DFT results

Q: What does PBE give for V3Ir5 [Amm2]?
A: The theoretical density is 16.54 g cm⁻³, the energy relative to competing phases is 22 meV per atom, the energy of cohesion is 7.10 eV/atom and the density of states at the Fermi level is 0.79 per eV per atom.

Q: What does r²SCAN+rVV10 give for Li7Pr2C [P4/nmm]?
A: The theoretical density is 2.46 g cm⁻³, the energy relative to competing phases is 58 meV per atom and the density of states at the Fermi level is 0.55 per eV per atom.

Q: What does PBE give for Ta3Mo2CN2 [I4/mmm]?
A: The theoretical density is 13.15 g cm⁻³, the energy relative to competing phases is 44 meV per atom, the energy of cohesion is 7.61 eV/atom and the density of states at the Fermi level is 0.32 per eV per atom.

Q: What does r²SCAN give for Be₁₁Al₂C₇ [R3m, no. 160]?
A: The theoretical density is 2.60 g cm⁻³, the energy relative to competing phases is 43 meV per atom and the energy of cohesion is 5.35 eV/atom.